DFT results

wurtzite ZnO with Zr on 4.17% of the cation sites and compensating vacancies on 4.17% of the cation sites (stress-free, one quasi-random Zn44Zr2O48 cell, uniform polarization reversal through the layered hexagonal structure) was studied in PBEsol (remark: the same calculation in r2SCAN+rVV10 missed its lab check; real films switch at far lower fields), where its intrinsic E_c from the steepest slope of the path (forward) equals 13.3 MV/cm and its intrinsic coercive field from the maximum slope of the switching path, backward equals 13.3 MV/cm. A Bi_Ti center in Ti in No. 194 was studied in r2SCAN, where its local magnetic moment on Bi equals 0 μ_B, its Ω_rel equals 6.7 Å3 and its d_min(Bi-Ti) equals 2.94 Å. Within rev-vdW-DF2, H₂O(ads) → OH(ads) + H(ads) on Mo(110) at a PhEt precoverage of 1.7 nm⁻² (1.75 nm² cell, PhEt: ethylbenzene) (remark: this method missed its lab check on clean surfaces' barriers; the search may have missed a lower arrangement of the layer; the clean surface's cell may differ in width) is found to have a coverage-induced shift of the transition-state energy from its clean-surface value, both relative to the gas phase of 0.23 eV. The Sn_Ga–O_N pair in GaN (in its lowest form at each charge) was studied in r2SCAN (remark: not checked against measurements), where its lowest principal value of the force dipole tensor at defect charge q = 0 (positive when it dilates the crystal) equals 9.8 eV, its intermediate principal elastic dipole component, charge 0 (sign convention: positive = expansive) equals 9.9 eV and its largest eigenvalue of the defect force-dipole tensor at charge 0 (positive when the defect expands the lattice) equals 17.6 eV. the W-N bond-breaking reaction in wet etching of an oxidized tungsten nitride surface (modeled as the cluster WO₂(OH)-NHWO₂OH) by aqueous H₃PO₄ (3 further explicit waters, etchant at 1 mol/L, an alternative to the lowest path found, a path on which the metal first binds the new group) was studied in r2SCAN-D4/SMD//B3LYP-D4 (remark: this method missed its lab check; the metal has fewer neighbors than in many solids, so may react far more easily than its film; the metal may hold too few waters; ωB97M-V's barriers on metals are below measured ones; forms with a further bridge, which can be much lower, were left out), where its Gibbs free energy barrier at 25 °C (largest rise from the reactants or any preceding minimum) equals 29.3 kJ mol⁻¹. B on Si's site next to C on N's site in Si2N2O in Cmc21 (charge -1, spin 1/2, about C1 symmetry, nucleus: Si with 1 O at 1.64 Å, 2 N at 1.73 to 1.74 Å and 1 C at 1.81 Å, 1.81 Å from the atom with the most spin) was studied in HSE06 (remark: the isotropic part lacks core polarization), where its ²⁹Si principal hyperfine coupling constant (smallest in magnitude) equals 35.9 MHz, its ²⁹Si A-tensor principal component of second-largest magnitude equals 41.3 MHz and its ²⁹Si A-tensor eigenvalue of greatest magnitude equals 42.7 MHz. La on Zr's site next to a vacancy of O in monoclinic ZrO2 in P21/c (charge +1, on the O site with 3 Zr at 2.05 to 2.16 Å, atom: Zr with 6 O at 2.04 to 2.16 Å, 2.3 Å from the defect) was studied in r2SCAN, where its QTAIM atomic charge of Zr in the ground state equals 2.61 e and its change in Zr Bader charge relative to the perfect crystal equals -0.05 e. Within transition-state theory on HSE06-D3(BJ)//r2SCAN+rVV10, the reaction In(CH3)3(g) → In(CH3)2* + CH3* (dissociative adsorption; In(CH3)2 goes to the Si rest atom and CH3 to the Si adatom) at an adatom and the nearest rest atom (bare Si and bare Si) on clean Si(111) 2×2 surface with Si adatoms (1.54 nm² cell) (remark: r2SCAN+rVV10 missed its lab check on barriers) is found to have a log10 of the rate constant in s⁻¹ from the adsorbed state at 400 °C of 12.1, a log10 of the rate constant in s⁻¹ from the adsorbed state at 600 °C of 12.2, a log10 of the rate constant in s⁻¹ from the adsorbed state at 800 °C of 12.2 and a log10 of the rate constant in s⁻¹ from the adsorbed state at 1000 °C of 12.3. Within harmonic transition-state theory on rev-vdW-DF2, the reaction HCl* → Cl* + H* on Al-terminated Al3Ta(110) precovered with 9.3 C per nm² (1.4 nm² cell) (remark: this method missed its lab check on clean surfaces' barriers; the surface itself rearranges; an adsorbed state may be short-lived; the layer has a lower arrangement that the search missed; the barrier may be far too high, as the path may not begin at the reactant's lowest pose; the layer rearranges into a higher form than its reference, and a lower one may exist; the search may have missed a lower arrangement of the layer; may include a further rebuilding of the surface) is found to have a log10 of the forward rate coefficient in s⁻¹ at 200 °C of 7.4, a log10 of the forward rate coefficient in s⁻¹ at 300 °C of 8.2 and a log10 of the forward rate coefficient in s⁻¹ at 400 °C of 8.8. Within PBEsol on HSE06 geometries, the v_Al–N_O pair in θ-Al₂O₃ (charge -2, spin 1, on the Al site with 4 O at a mean 1.77 Å and the O site with 3 Al at a mean 1.83 Å, about Cs symmetry, nucleus: O with 4 Al at 1.81 to 2.09 Å, 2.44 Å from the atom with the most spin) is found to have an isotropic hyperfine interaction with the oxygen-17 nucleus of -21.8 MHz, an anisotropic part b of the ¹⁷O hyperfine interaction (A∥ = a_iso + 2b) of -7.24 MHz, a ¹⁷O nuclear quadrupole coupling e²Qq/h of -1.57 MHz and a local spin population from Voronoi analysis of 0.088 electrons. Within PBEsol, the band of the skeletal bend at Ru bonded to C and 9 Ru (mixed with the skeletal bend at CH bonded to two C, Pt and Ru; skeletal bend at C bonded to three C and Pt; one mode per cell) at the reacting site after the step Pt(MeCp)Me3 → C9H15Pt* + H* (Pt(MeCp)Me3 dissociates at a C-H bond of the ring's methyl) on bare Ru(0001) (1.0 nm² cell) (remark: such values missed their lab check in r2SCAN+rVV10; the product may have lower forms) is found to have a harmonic wavenumber of 604 1/cm. Within ωB97M-V/C-PCM//B3LYP-D4, cleavage of the Si–O bond of Si(CH₃)(OH)₂–OSi(OH)₃, a molecular model of a low-κ organosilicate dielectric, by a pair of HF molecules in water (3 further explicit waters, etchant at 1 mol/L, its parts already together, associative path) (remark: this method missed its lab check) is found to have a ΔG_RC relative to isolated reactants (T = 25 °C) of 24.1 kJ mol⁻¹, a Gibbs free energy of the first transition state (Si-F bond formation) relative to the separated reactants at 25 °C of 72.1 kJ mol⁻¹, a ΔG(INT) vs. separated reactants (adduct, 25 °C) of 66.7 kJ mol⁻¹ and a G(product complex) − G(separated reactants) at 25 °C of 10.3 kJ mol⁻¹.